First-principles data

With DFT (PBEsol), we obtain for hexagonal CuLuSn [P63mc, hexagonal] a calculated band gap of 0.00 eV.

Calculations on tetragonal Al2MgSe4 [I-42m, tetragonal] ((001)-plane biaxial strain: +3%) with TM yield a calculated band gap of 2.30 eV.

With DFT-LDA, we obtain for trigonal Mg2N2Sr [P-3m1, trigonal] (-0.75% axial strain in the [1-100] direction) a calculated band gap of 1.82 eV.

Calculations on GeS2 [I-42d] (at 2 GPa) with DD-r2SCANH yield a calculated band gap of 3.74 eV. In experiments on GeS2 (phase not stated) at ambient pressure, the band gap is 3.4 eV.

Calculations on tetragonal CrCu2S4 [I-42m, tetragonal] (at 4 gigapascals) with M11-L yield a calculated band gap of 0.57 eV.

Calculations on tetragonal O4SiTi [I41/amd, tetragonal] with DD-r2SCANH yield a calculated band gap of 4.69 eV.

Calculations on Cd2MgS3 [P63mc] with HSE06 hybrid DFT yield a calculated band gap of 2.69 eV.

With HSE06 hybrid DFT, we obtain for monoclinic Ca2PbSeSrTe3 [Pm, monoclinic] a calculated band gap of 2.71 eV.

With HSE06 hybrid DFT, we obtain for trigonal AsBaBeH [P3m1, trigonal] a calculated band gap of 2.11 eV.

With DSH, we obtain for monoclinic ordered CdBr0.5Cl2.5 [C2, monoclinic] a calculated band gap of 5.96 eV.

With HSE06 hybrid DFT, we obtain for AuRhSe2 [R-3m] a calculated band gap of 0.91 eV.

Calculations on rhombohedral Al3FeYZr [R3m, rhombohedral] with PBEsol+DMFT yield a calculated band gap of 0.00 eV.